Within DFT-PBEsol, Li2PdAl intermetallic (F-43m) is found to have a lowest optical-branch frequency at the BZ center (negative for an imaginary mode) of 204.8 1/cm.
Within DFT-PBEsol, CuAu-I Al0.5In0.5As ([110] axis strained uniaxially by -0.8%) is found to have a lowest optical-branch frequency at the BZ center (negative for an imaginary mode) of 67.43 1/cm.